Simulation summary

[PBEsol+DMFT] Mg₃Rh₂Cu(110) surface [P4/mmm, tetragonal], 8.9 Å thick film: maximum long-time d-shell magnetic moment in the paramagnetic phase = 0.073 Bohr magnetons, max. instantaneous d moment = 0.969 Bohr magnetons, quasiparticle mass renormalization = 1.110
[PBEsol+DMFT] TiVO4 [Pmc21], (110) surface, 10.4 Å film: maximum long-time d-shell magnetic moment in the paramagnetic phase = 0.965 Bohr magnetons, max. instantaneous d moment = 1.588 Bohr magnetons
[PBEsol+DMFT] MoVS₃Se [P3m1, trigonal], point defect Bi_V (next to 6 S), on 1 of 6 sublattice sites: maximum long-time d-shell magnetic moment in the paramagnetic phase = 0.617 Bohr magnetons, max. instantaneous d moment = 1.871 Bohr magnetons
[PBEsol+DMFT] K₂MnCl₆ [Fm3̄m, cubic], point defect S_Cl, on 1 of 24 sublattice sites: maximum long-time d-shell magnetic moment in the paramagnetic phase = 3.238 Bohr magnetons, max. instantaneous d moment = 3.448 Bohr magnetons